{"compound": "the aqueous cleavage of the Si-O bond of Si(OH)3-OB(OH)2 (a cluster model of borosilicate glass) by acid hydrolysis with H3O⁺", "system": "3 further explicit waters, etchant at 1 mol/L, associative path", "method": "ωB97M-V/SMD//B3LYP-D4", "remark": "this method missed its lab check; probably too high, as the hydronium must stay beside the bond", "G_rel of the reactant complex (RC) at 25 °C, with the infinitely separated reactants set to zero [kJ/mol]": 32.1, "Gibbs free energy of the first transition state (Si-O bond formation and H transfer) relative to the separated reactants at 25 °C [kJ/mol]": 82.2, "ΔG(INT) vs. separated reactants (adduct, 25 °C) [kJ/mol]": 68.5, "G_rel of transition state 2 (H transfer and Si–O bond rupture, 25 °C, zero at the isolated reactants) [kJ/mol]": 82.6, "G_rel of the product complex (25 °C, reference: infinitely separated reactants) [kJ/mol]": 37.5}
{"compound": "the aqueous oxidation of the Si-Si bond of SiH(SiH3)(OH)-SiH3 (a cluster model of silicon) by HO2⁻", "system": "3 further explicit waters, etchant at 1 mol/L, multistep oxidation", "method": "PBE0-D3(BJ)/SMD//B3LYP-D4", "remark": "this method missed its lab check", "G_rel of the reactant complex (RC) at 25 °C, with the infinitely separated reactants set to zero [kJ/mol]": -18.1, "free energy of the Si–O bond-forming transition state TS1 relative to the isolated reactants at 25 °C [kJ/mol]": 20.3, "ΔG(INT) vs. separated reactants (adduct, 25 °C) [kJ/mol]": 5.6, "ΔG‡ of TS2 for Si–O formation with Si–Si cleavage, O–O cleavage and H transfer at 25 °C, measured from the separated reactants [kJ/mol]": 8.4, "G_rel of the product complex (25 °C, reference: infinitely separated reactants) [kJ/mol]": -520.2}
{"compound": "H3PO4-assisted Si-N hydrolysis step in aqueous etching of SiCN (modeled by the Si(NH2)3-N(CH3)2 cluster)", "system": "with 3 extra explicit water molecules and 1 M etchant, via an associative route", "method": "PBE0-D3(BJ)/SMD//B3LYP-D4", "remark": "this method missed its lab check", "G_rel of the reactant complex (RC) at 25 °C, with the infinitely separated reactants set to zero [kJ/mol]": -47.2, "Gibbs free energy of the first transition state (Si-O bond formation and H transfer) relative to the separated reactants at 25 °C [kJ/mol]": -13.7, "ΔG for forming the first intermediate, an adduct, from the separate reactants at 25 °C [kJ/mol]": -93.4, "Gibbs free energy change from the isolated reactants to the second transition state (involving 2 H transfers) at 25 °C [kJ/mol]": -73.0, "ΔG(IM2) relative to isolated reactants (adduct, T = 25 °C) [kJ/mol]": -82.5, "Gibbs free energy of TS3 (Si–O bond formation with H transfer) relative to the separated reactants at 25 °C [kJ/mol]": -34.4}
{"compound": "attack of HF2⁻ on Si(OH)3-CH2SiH3 (a cluster representing SiC or SiCO) with Si–C cleavage in water", "system": "with 3 extra explicit water molecules and 1 M etchant, via an associative route", "method": "r²SCAN-D4/SMD//B3LYP-D4", "remark": "this method missed its lab check", "G_rel of the reactant complex (RC) at 25 °C, with the infinitely separated reactants set to zero [kJ/mol]": 2.6, "free energy of the Si–F bond-forming transition state TS1 relative to the isolated reactants at 25 °C [kJ/mol]": 55.2, "ΔG(INT) vs. separated reactants (adduct, 25 °C) [kJ/mol]": 30.7, "ΔG(TS2) vs. separated reactants (Si–C scission, 3 H transfers, 25 °C) [kJ/mol]": 128.6, "G_rel of the product complex (25 °C, reference: infinitely separated reactants) [kJ/mol]": -95.3}
{"compound": "the aqueous cleavage of the Sn-O bond of Sn(OH)3-OSn(OH)3 (a cluster model of SnO2) by OH⁻", "system": "2 further explicit waters, etchant at 1 mol/L, hydrolysis", "method": "LC-ωPBE-D3(BJ)/SMD//B3LYP-D4", "remark": "this method missed its lab check; includes the metal's uptake of water; the metal may hold too few waters; forms with a further bridge, which can be much lower, were left out", "G_rel of the reactant complex (RC) at 25 °C, with the infinitely separated reactants set to zero [kJ/mol]": -131.2, "ΔG(separated reactants → TS) at 25 °C for Sn–O rupture [kJ/mol]": -83.4, "G_rel of the product complex (25 °C, reference: infinitely separated reactants) [kJ/mol]": -95.7}
{"compound": "the aqueous cleavage of the Si-O bond of Si(OSiH3)2(OH)-OSiH3 (a cluster model of SiO2) by water (helped by HF)", "system": "3 further explicit waters, etchant at 1 mol/L, associative path", "method": "PBE0-D3(BJ)/SMD//B3LYP-D4", "remark": "this method missed its lab check", "G_rel of the reactant complex (RC) at 25 °C, with the infinitely separated reactants set to zero [kJ/mol]": 24.2, "free energy of the Si–O bond-forming transition state TS1 relative to the isolated reactants at 25 °C [kJ/mol]": 67.7, "ΔG(INT) vs. separated reactants (adduct, 25 °C) [kJ/mol]": 63.0, "ΔG_TS2 (Si-O breaking + 2 H transfers, T = 25 °C, relative to the free reactants) [kJ/mol]": 85.3, "G_rel of the product complex (25 °C, reference: infinitely separated reactants) [kJ/mol]": 37.2}
{"compound": "Si–O bond-breaking step in the wet etching of SiO2 (modeled by the Si(OH)F2-OSiH3 cluster) by aqueous HF with acetic acid", "system": "reactants plus 3 explicit H2O, preformed etchant complex conc. 1 M, associative mechanism", "method": "LC-ωPBE-D3(BJ)/SMD//B3LYP-D4", "remark": "this method missed its lab check", "G_rel of the reactant complex (RC) at 25 °C, with the infinitely separated reactants set to zero [kJ/mol]": 15.2, "free energy of the Si–F bond-forming transition state TS1 relative to the isolated reactants at 25 °C [kJ/mol]": 38.2, "ΔG for forming the first intermediate, an adduct, from the separate reactants at 25 °C [kJ/mol]": 5.6, "Gibbs free energy of the second transition state (H transfer) relative to the separated reactants at 25 °C [kJ/mol]": 28.8, "ΔG(IM2) relative to isolated reactants (adduct, T = 25 °C) [kJ/mol]": 28.5, "G_rel of the product complex (25 °C, reference: infinitely separated reactants) [kJ/mol]": 26.6}
{"compound": "Ge–H bond rupture by H2O attack on the Ge model cluster Ge(GeH3)(OH)2–H in liquid water", "system": "associative pathway in pure water, 3 extra explicit H2O", "method": "ωB97M-V/SMD//B3LYP-D4", "remark": "this method missed its lab check", "G_rel of the reactant complex (RC) at 25 °C, with the infinitely separated reactants set to zero [kJ/mol]": 12.5, "ΔG(INT) vs. separated reactants (adduct, 25 °C) [kJ/mol]": 103.0, "Gibbs free energy of TS2 (Ge–H bond cleavage with H transfer) relative to the separated reactants at 25 °C [kJ/mol]": 148.1, "G_rel of the product complex (25 °C, reference: infinitely separated reactants) [kJ/mol]": -5.0}